Computed values

α-cristobalite SiO2(101) with 4.9 single silanols per nm², band of the symmetric C-H stretch of CH3 bonded to C (2 modes per cell) at the reacting site after the step O-SiMe3* + AlMe2(OiPr) → O-AlMe(OiPr)* + SiMe4 (earlier: SiMe3(NMe2) binds at O-H and loses NMe2 as HNMe2), 1.6 nm² cell / rev-vdW-DF2 (remark: the product may have lower forms) / mean internuclear distance r of the bonds taking part in the stretch 1.102 angstrom
saturated AlN(10-10) with one Al–OH bond per topmost Al and one N–H bond per topmost N, band of the antisymmetric Si-C stretch of CH3 bonded to Si (mixed with the rock of CH3 bonded to Si; 2 modes per cell) at the reacting site after the step O-H* + SiMe3(NMe2) → O-SiMe3* + HNMe2, cell area 0.9 nm² / r2SCAN+rVV10 (remark: the product may have lower forms) / mean internuclear distance r of the bonds taking part in the stretch 1.869 angstrom / axial component of the bond's Cartesian interatomic force constant 14.6 eV/Å² / assigned motion's contribution to the vibrational band 53 %